DFT results

With r2SCAN, we obtain for Pd₃Nb₂Se₈ (Pbam) a V/N of 23.4 A^3/atom. With r2SCAN, we obtain for Sr₃Ti₂HfO₉ (P4/mmm) (remark: doubtful: it includes the strain energy of another functional's geometry) a ΔHf of -3.54 eV atom⁻¹. With PET-MAD-S 1.6 (machine-learned potential), we obtain for Sc3AlN4 (I4/mmm) (+1% biaxial strain in the (001) plane) (remark: without LO-TO splitting) a maximum zone-center phonon frequency (no LO-TO splitting) of 624 cm^-1. With LDA, we obtain for NiSiAs (F4̄3m) a lowest q = 0 optical phonon frequency ν_opt (minus sign if imaginary) of 186.9 cm^-1.